LiCuI2 in I-42d / r²SCAN+rVV10 / nearest-neighbour Cu–I distance 2.60 Å / nearest-neighbour Li–I distance 2.73 Å
Fe2ZnC in R3m / r²SCAN / log-log slope of magnetic moment versus volume 0.81 / inverse volume compressibility 171 GPa